Simulation summary

1. product complex of the gas-phase protolysis Rh(C2H4)2Cp + PH3 → Rh(C2H4)2(PH2) + CpH, spin multiplicity 1: PW6B95-D3(BJ)//ωB97X-D3(BJ) (remark: not checked against measurements) enthalpy at 298 K with respect to the infinitely separated reactants 42.3 kJ mol⁻¹
2. reactant complex of the gas-phase protolysis MoH(CH3O)Cp2 + CH3OH → Mo(CH3O)2Cp2 + H2, spin multiplicity 1: r2SCAN-D4//ωB97X-D3(BJ) (remark: not checked against measurements) enthalpy at 298 K with respect to the infinitely separated reactants -45.5 kJ mol⁻¹
3. product complex of the gas-phase reaction Mo(N(CH3)2)4 + Si(NH2)4 → Mo(N(CH3)2)3(NH2) + Si(NH2)3(N(CH3)2), singlet; second reactant: a molecular model of an amino group; surface modeled: silicon nitride: r2SCAN-D4//ωB97X-D3(BJ) (remark: not checked against measurements; spin-contaminated) enthalpy at 298 K with respect to the infinitely separated reactants -0.1 kJ mol⁻¹
4. WO(CH3)F3···Ga(CH3)2F product complex formed by gas-phase ligand exchange between WOF4 and Ga(CH3)3, spin multiplicity 1: r2SCAN-D4//ωB97X-D3(BJ) (ωB97X-V for some structures) (remark: not checked against measurements) enthalpy at 298 K with respect to the infinitely separated reactants -88.5 kJ mol⁻¹
5. gas-phase TiH3Br···SiH4 adduct formed prior to ligand exchange to TiH4 and SiH3Br, spin multiplicity 1: PW6B95-D3(BJ)//ωB97X-D3(BJ) (remark: not checked against measurements) enthalpy at 298 K with respect to the infinitely separated reactants -41.7 kJ mol⁻¹
6. exit-channel complex of the gas-phase protolysis PtF6 + HN(CH3)2 ⟶ Pt(N(CH3)2)F5 + HF, triplet state: PW6B95-D3(BJ)//ωB97X-D3(BJ) (remark: not checked against measurements; strong spin-orbit coupling is left out) enthalpy at 298 K with respect to the infinitely separated reactants -328.7 kJ mol⁻¹
7. exit-channel complex of the gas-phase HfI4 + SiHCl3 → Hf(SiCl3)I3 + HI silylation, spin multiplicity 1: r2SCAN-D4//ωB97X-D3(BJ) (remark: not checked against measurements) enthalpy at 298 K with respect to the infinitely separated reactants 163.7 kJ mol⁻¹
8. reactant complex of the gas-phase protolysis Rh(Me-amd)(CO)2 + HBr → RhBr(CO)2 + HMe-amd, singlet; HMe-amd: N,N'-dimethylacetamidine, Me-amd: N,N'-dimethylacetamidinate: PW6B95-D3(BJ)//ωB97X-D3(BJ) (remark: not checked against measurements) enthalpy at 298 K with respect to the infinitely separated reactants -32.0 kJ mol⁻¹
9. intermediate of the gas-phase protolysis Pt(CH3)2CpI + HI → Pt(CH3)CpI2 + CH4, singlet electronic state, Pt still bonded to C and H newly bonded to C, no other reacting bonds present: PBE0-D3(BJ)//ωB97X-D3(BJ) (remark: not checked against measurements) enthalpy at 298 K with respect to the infinitely separated reactants 93.8 kJ mol⁻¹
10. intermediate of the gas-phase ligand exchange Sc(N(CH3)2)3 + Zn(C2H5)2 → Sc(N(CH3)2)2(C2H5) + Zn(N(CH3)2)(C2H5), singlet, with both the reactant and the product bonds: ωB97M-V//ωB97X-D3(BJ) (remark: not checked against measurements) enthalpy at 298 K with respect to the infinitely separated reactants -113.1 kJ mol⁻¹
11. oxidative-addition intermediate for RuCl2(CO)2(g) + SiH2Cl2(g) → RuH(SiHCl2)Cl2(CO)2(g), singlet, with both the reactant and the product bonds: r2SCAN-D4//ωB97X-D3(BJ) (remark: not checked against measurements) enthalpy at 298 K with respect to the infinitely separated reactants -66.4 kJ mol⁻¹
12. BH2Cl···AlH2Cl product complex formed by gas-phase ligand exchange between BHCl2 and AlH3, spin multiplicity 1: PBE0-D3(BJ)//ωB97X-D3(BJ) (remark: not checked against measurements) enthalpy at 298 K with respect to the infinitely separated reactants -217.5 kJ mol⁻¹